Computed values

Formula, System, Method, Remark, log10 k_fwd (s⁻¹) at 200 °C, log10 k_fwd (s⁻¹) at 300 °C, log10 k_fwd (s⁻¹) at 400 °C
reaction Ru(C6H6)(tmm)* → Ru(CH2C(CH)CH2)(C6H6)* + H* on Ru(0001) precovered with 12.6 O per nm², "1.59 nm² cell, tmm: trimethylenemethane", harmonic transition-state theory on rev-vdW-DF2, "this method missed its lab check on clean surfaces' barriers; includes a transfer of charge that depends on the cell, and is probably overstated; the barrier may be too low, as DFT didn't follow the whole path", 2.0, 3.7, 5.0
decomposition of surface-bound MoOBr3 to surface-bound MoBr3 and oxygen adatom on Mo(110), -, harmonic transition-state theory on r2SCAN+rVV10//rev-vdW-DF2, the same calculation in rev-vdW-DF2 missed its lab check on barriers; a reactant or product has no intact minimum; further bonds break past the saddle, 4.9, 6.3, 7.2